Calculated properties

| compound | space group | case | expt. | functional | remark | result |
|---|---|---|---|---|---|---|
| MgSiN2 | R3m | - | - | PET-OMat-S+D3(BJ) (machine-learned potential) | - | volume per atom 10.8 A^3/atom |
| Cu2Al3 (0001) | P-3m1 | 10.1 Å film | - | revPBE | - | work function 4.19 eV |
| CaMgO4 | P21/c | - | - | GGA-PBE | doubtful: it includes the strain energy of another functional's geometry | E_f -1.77 eV atom⁻¹ |
| δ-TiH2 | Fm-3m | neutral H vacancy, 48-atom cell | - | LDA | - | average DOS within approximately ±0.4 eV of the Fermi level 0.467 states/eV per atom |
| SiC (10-10) | P63/mmc | 12.4 Å film | SiC (6H, P63mc): work function 4.7 eV (300 K, n-type) | LDA | - | work function 6.05 eV |
| WMoSSe3 | Pmn21 | P on the Se site (site 2 of 3), 8.33% P | - | PBE+D3(BJ) | - | a-axis length 3.249 Å; lattice parameter b 12.39 Å; c 5.626 Å; average nearest-neighbor distance at the 3-coordinate dopant site 2.419 Å; per-atom volume change ΔV/V0 -1.739 % |
| Be2Co4GaGe | R-3m | (11-20) surface, 3.8 Å film | - | GGA-PBEsol | - | average DOS within approximately ±0.2 eV of the Fermi level 1.634 states/eV per atom |
| CuGaS2 (11-20) | P3m1 | 5.7 Å film | bulk CuGaS2 (I-42d): band gap 2.46 eV (single crystal, 110 K, direct, A transition, E parallel c, stoichiometric yellow crystal, reflection) | GGA-PBE | - | theoretical minimum direct energy gap 0.952 eV |
| MgSnSb2 | R3m | neutral Cu interstitial, 28-atom cell | - | GGA-PBEsol | - | average DOS within approximately ±0.4 eV of the Fermi level 0.235 states/eV per atom |
| PdNi5 | C2/m | - | - | EAM (force field) | - | lowest zone-centre optic mode frequency (negative when imaginary) 91.03 cm⁻¹ |
| MgZnGe2O6 | R3 | F on the O site (3-fold site), 1 in 24 | - | r2SCAN+D3(BJ)-ATM | doubtful: it includes the strain energy of another functional's geometry | energy of substitution 1.70 eV |
| Ga4AlZn3 | Imm2 | - | - | GGA-PBE | - | theoretical density 5.642 g/cm^3; average nearest-neighbour interatomic distance 2.491 Å; a-axis length 4.181 Å; lattice parameter b 8.360 Å; c 8.455 Å; mean separation ⟨d⟩ between aluminum and its 7 closest neighbors 2.776 Å |